First-principles data

Hf2Pd (I4/mmm), neutral vacant Hf site, 27-atom simulation cell by DFT (PBEsol) -> density of electronic states g(E) within roughly 0.4 eV on either side of the Fermi level 0.836 states/eV per atom
ordered Sn0.5Ge0.5O2 (Pmmm) by WC (remark: doubtful: it includes the strain energy of another functional's geometry) -> formation energy from the elements -1.67 eV atom⁻¹
Sn2GeSi (R3m) by PET-OMAD-S (machine-learned potential) -> polycrystalline shear modulus in the Voigt-Reuss-Hill approximation 25.26 GPa, E_Hill 65.41 GPa, second-order elastic constant C11 92.07 GPa, second-order elastic constant C12 36.57 GPa, second-order elastic constant C13 30.95 GPa, second-order elastic constant C33 96.97 GPa
Ga5Al2Sb7 (Imm2), In-for-Ga substitution (site 1 of 3), 1 in every 10 substituted by DFT-LDA (remark: doubtful: it includes the strain energy of another functional's geometry) -> ΔE_sub 0.12 eV
copper(I) oxide (Cu2O) (Pn-3m), (111) surface, 4.9 Å thin film by HSEsol -> calculated bandgap energy 2.04 eV; vs lab value: bulk Cu2O (Pn-3m): band gap = 2.1 eV (direct)
CoPtNi6Si8 (Pm) by DFT (PBE) (remark: doubtful: it includes the strain energy of another functional's geometry) -> excess enthalpy over a mechanical mixture of Pm PtNi3Si4 and Pm CoNi3Si4 -4.600 meV atom⁻¹
IrCoGe2(001) surface (P2_1), 4.8 Å thin film by DFT (PBE) (remark: doubtful: it includes the strain energy of another functional's geometry) -> specific surface energy 1.01 J/m^2
Ga3N2As (P3m1), S substituting for N (site 1 of 2), 1 in 8 by r2SCAN meta-GGA -> density of electronic states g(E) within roughly 0.4 eV on either side of the Fermi level 0.112 states/eV per atom
HfSnZrTiS8 (P2/m) by MACE-MPA-0 (machine-learned potential) (remark: doubtful: it includes the strain energy of another functional's geometry) -> formation energy from the elements -1.14 eV atom⁻¹
zinc-blende CdTe (F-43m), (110) surface, 14.0 Å film by PBE0@PBE -> calculated lowest direct band-gap energy E_dir 2.469 eV; vs lab value: bulk CdTe (cubic, F-43m): band gap = 1.45 eV
tetragonal Ba-122(101) surface, 11.4 Å thin film by PW91 (remark: doubtful: it includes the strain energy of another functional's geometry) -> specific surface energy 1.17 J/m^2
BiSbSe2Te (R3m), 2D form, 1L nanosheet by PBEsol+D3(BJ) -> hole effective mass (harmonic mean over directions) 0.411 mₑ
GaSBr (Pmmn) by HSE06@PBE -> calculated lowest direct band-gap energy E_dir 2.271 eV
gold monoiodide (AuI) (P4_2/ncm), 2D form, 3-layer by r2SCAN+rVV10 -> IP 5.05 eV
CrNbC2(11-20) surface (P-6m2), 5.8 Å thin film by PET-MAD-S 1.6 (machine-learned potential) -> specific surface energy 2.90 J/m^2
bismuth telluride chloride (BiTeCl) (P6_3mc), neutral interstitial Bi, -1% biaxial epitaxial strain on (0001) (ordered-phase indexing), 24-atom simulation cell, elemental phases as reference by PET-OMat-S (machine-learned potential) (remark: doubtful: it includes the strain energy of another functional's geometry) -> defect formation energy 2.22 eV